SevenNet-l3i5 (machine-learned potential) predicts that MgAg2SiS4 [I-42m] has a lowest optical phonon at the zone centre (negative if imaginary) of 47.65 cm⁻¹.

r²SCAN predicts that SrFeIrSe₆ (strontium iron iridium selenide) [P312] (remark: doubtful) has a lowest optical phonon at the zone centre (negative if imaginary) of -38.70 cm⁻¹.

r²SCAN gives BaRh2Sb2 [I4/mmm] a lowest optical phonon at the zone centre (negative if imaginary) of 79.45 cm⁻¹.

PET-OMat-S (machine-learned potential) predicts that In₂S₃ (indium sulfide) [C2/m] has a lowest optical phonon at the zone centre (negative if imaginary) of 27.97 cm⁻¹.

GGA-PBEsol gives the Zr-Ag-In compound Zr₆AgIn [Pm3̄] a lowest optical phonon at the zone centre (negative if imaginary) of 101.5 cm⁻¹, an electron-phonon coupling constant λ of 0.464 and an electrons' mean free path at 300 K of 5.160 nm.

HISS gives the Al-W compound AlW₃ [P4/mmm] a lowest optical phonon at the zone centre (negative if imaginary) of 96.34 cm⁻¹.

MACE-MPA-0 (machine-learned potential) predicts that Ru₃P₂ (ruthenium phosphide) [P3̄m1] has a lowest optical phonon at the zone centre (negative if imaginary) of 134.4 cm⁻¹.

r2SCAN+D4 gives NaLiSrSiO₄ [I4̄] (-1% isotropic strain within the (001) plane) a lowest optical phonon at the zone centre (negative if imaginary) of 155.4 cm⁻¹, a mean electronic relative permittivity of 2.818, a long-wavelength refractive index (mean over directions) of 1.679 and a birefringence (extraordinary less ordinary index) of 0.022.

r2SCAN+D3(BJ) predicts that H [Pa3̄] (under 3 GPa) (remark: doubtful: two programs disagree under rVV10) has a lowest optical phonon at the zone centre (negative if imaginary) of 148.8 cm⁻¹.

r²SCAN gives In3BN2P2 [P-4m2] (+1.5% biaxial strain in the (001) plane) a lowest optical phonon at the zone centre (negative if imaginary) of 75.08 cm⁻¹.

GGA-PBEsol gives Y₂Co₂Te (yttrium cobalt telluride) [P6̄m2] a lowest optical phonon at the zone centre (negative if imaginary) of 93.01 cm⁻¹.

rVV10 predicts that Sn2ZrS3Te3 [P3m1] has a lowest optical phonon at the zone centre (negative if imaginary) of 16.05 cm⁻¹.

MACE-MPA-0 (machine-learned potential) predicts that Sr₂PbO₄ (strontium lead oxide) [P2₁/m] has a lowest optical phonon at the zone centre (negative if imaginary) of -78.61 cm⁻¹.

vdW-DF3-opt1 predicts that Be₃ZnSe₄ (beryllium zinc selenide) [P4̄3m] has a lowest optical phonon at the zone centre (negative if imaginary) of 99.91 cm⁻¹.

HSE gives the Mg-Zn-Cd-Ga compound Mg₄ZnCd₃Ga₄ [P4̄3m] a lowest optical phonon at the zone centre (negative if imaginary) of 50.38 cm⁻¹.

PET-OMat-S (machine-learned potential) predicts that CaMoO₄ (calcium molybdenum oxide) [P2₁/c] has a lowest optical phonon at the zone centre (negative if imaginary) of 11.54 cm⁻¹.

PET-OMAD-S (machine-learned potential) gives AgLaF₄ (silver lanthanum fluoride) [P4/mmm] a lowest optical phonon at the zone centre (negative if imaginary) of 142.6 cm⁻¹.

r²SCAN predicts that Li₂Pb₂Se₃ (lithium lead selenide) [C2/m] has a lowest optical phonon at the zone centre (negative if imaginary) of 43.77 cm⁻¹, a mean electronic relative permittivity of 8.374 and a long-wavelength refractive index (mean over directions) of 2.894.

GGA-PBEsol gives TaAlF₆ (tantalum aluminum fluoride) [Fm3̄m] a lowest optical phonon at the zone centre (negative if imaginary) of -37.71 cm⁻¹, a mean electronic relative permittivity of 2.371, a long-wavelength refractive index (mean over directions) of 1.540 and a birefringence (extraordinary less ordinary index) of 0.000.

GGA-PBEsol predicts that CaNb₂O₆ (calcium niobium oxide) [C2/m] (-1% isotropic strain within the (001) plane) has a lowest optical phonon at the zone centre (negative if imaginary) of 142.4 cm⁻¹, a mean electronic relative permittivity of 4.294 and a long-wavelength refractive index (mean over directions) of 2.072. In experiments on unstrained CaNb2O6 (fersmite, Pbcn), the refractive index is 2.07 (single crystal, least principal value).

GGA-PBEsol gives ordered Al₀.₅Ga₀.₅N [P4̄m2] a lowest optical phonon at the zone centre (negative if imaginary) of 161.0 cm⁻¹, a mean lattice thermal conductivity at 300 K of 105.3 W/(m K), a lattice thermal conductivity across the c axis at 300 K of 122.9 W/(m K), a lattice thermal conductivity along the c axis at 300 K of 70.13 W/(m K) and a mean lattice thermal conductivity at 300 K with a single isotope of each element of 113.0 W/(m K).

GGA-PBEsol predicts that the Nb-Ti-Rh compound Nb₃TiRh₂ [P4mm] has a lowest optical phonon at the zone centre (negative if imaginary) of 66.57 cm⁻¹.

GGA-PBEsol predicts that KAgCdS₂ (potassium silver cadmium sulfide) [P2/c] has a lowest optical phonon at the zone centre (negative if imaginary) of 23.79 cm⁻¹, a mean electronic relative permittivity of 5.020 and a long-wavelength refractive index (mean over directions) of 2.240.

HSE predicts that CdPb₃Se₃Te [R3m] has a lowest optical phonon at the zone centre (negative if imaginary) of 35.29 cm⁻¹.